Computed values

Formula; Symmetry; System; Method; Result
orthorhombic Ba2Sc2AsP; Imma, #74; -; DFT (PBEsol); bulk modulus B0 25 GPa
Y3ScC2; R-3m; -; hybrid DFT (HSE06); bulk modulus B0 72 GPa
tetragonal In2GaP2Sb; I-4m2, #119; at 2 GPa; DFT (r2SCAN); "lowest zone-center optical phonon frequency (negative if imaginary) 42.92 cm^-1; lattice thermal conductivity at 300 K, averaged over x, y and z 11.86 W/m-K; in-plane (⊥ c) lattice thermal conductivity at 300 K 14.10 W/m-K; isotropic average of the lattice thermal conductivity tensor at 300 K in the absence of isotopic disorder 11.97 W/m-K"
cubic CoSnGe; F-43m, #216; -; DFT (r2SCAN); average volume per atom 17.0 A^3/atom